Calculated properties

Formula, Symmetry, Theory, Result
AlAgMo2O8, P-3m1, HSE06, mass density 4.354 g cm⁻³; average nearest-neighbor distance 1.828 Å; unit-cell edge length a 5.553 Å; unit cell dimension c 6.495 Å; mean distance d_avg of the 6 nearest atoms from the Al site 1.892 Å
ZrTiS4, I-4, GGA-PBEsol, mass density 2.824 g cm⁻³; average nearest-neighbor distance 2.281 Å; unit-cell edge length a 5.537 Å; unit cell dimension c 10.25 Å; mean distance d_avg of the 4 nearest atoms from the Zr site 2.407 Å
GeS6Sn3Te2, "P3m1, No. 156", r²SCAN+D3(BJ), mass density 4.997 g cm⁻³; average nearest-neighbor distance 2.609 Å; unit-cell edge length a 3.693 Å; unit cell dimension c 24.65 Å; mean distance d_avg of the 3 nearest atoms from the Ge site 2.496 Å
C4Ga8S2SeTe, "Imm2, No. 44", GGA-PBEsol, mass density 6.427 g cm⁻³; average nearest-neighbor distance 2.269 Å; unit-cell edge length a 3.284 Å; b lattice parameter 24.20 Å; unit cell dimension c 5.700 Å; average distance from the Ga site to the atoms in its nearest-neighbour shell 2.299 Å
Al2InMn, "I4/mmm, No. 139", GGA-PBEsol, mass density 5.942 g cm⁻³; average nearest-neighbor distance 2.759 Å; unit-cell edge length a 3.901 Å; unit cell dimension c 8.214 Å; mean distance d_avg of the 12 nearest atoms from the In site 2.808 Å
Al2TiW2, "P4/mbm, No. 127", r²SCAN, mass density 10.13 g cm⁻³; average nearest-neighbor distance 2.521 Å; unit-cell edge length a 6.724 Å; unit cell dimension c 3.404 Å; mean distance d_avg of the 6 nearest atoms from the W site 2.622 Å
CdPb4S2Se3, "R-3m, No. 166", HSE06, mass density 7.673 g cm⁻³; average nearest-neighbor distance 2.960 Å; unit-cell edge length a 4.239 Å; unit cell dimension c 51.83 Å; mean distance d_avg of the 6 nearest atoms from the Cd site 2.882 Å
Ga8P3Sb5, P3m1, r²SCAN, mass density 5.120 g cm⁻³; average nearest-neighbor distance 2.497 Å; unit-cell edge length a 4.148 Å; unit cell dimension c 27.41 Å; mean distance d_avg of the 4 nearest atoms from the P site 2.465 Å